CCSD(T)//ωB97X-D3(BJ) gives the electron-induced heterolytic dissociation SnF4(NH3) → SnF4⁻ + NH3⁺ in the gas phase (remark: not checked against measurements) a thermochemical onset at 0 K of 8.97 eV.